Simulation summary

| Compound | Symmetry | Case | Functional | Result |
|---|---|---|---|---|
| (010)-oriented W5Ag surface | Cmmm, #65 | 13.9 Å film | DFT-r2SCAN | average nearest-neighbor distance ⟨d_NN⟩ 2.683 Å; film thickness (nucleus to nucleus) 12.12 Å; separation of the closest pair of atoms 2.646 Å |
| NbGaF6 | R-3, #148 | substitutional Zr impurity at the Nb site, 1 in 4 | DFT-HSE06 | largest atomic spin magnetic moment 0.193 μB |
| TaWS3Te | Cm, #8 | - | optB88-vdW | near-Fermi-level density of states (DOS, window half-width ≈ 0.2 eV) 0.543 states/eV per atom |
| TaW | P-1, #2 | neutral vacancy on the W sublattice (site 4 of 4), 32-atom cell | DFT-r2SCAN | average nearest-neighbor outward relaxation at the defect site -0.020 Å; maximum host-atom displacement 0.084 Å |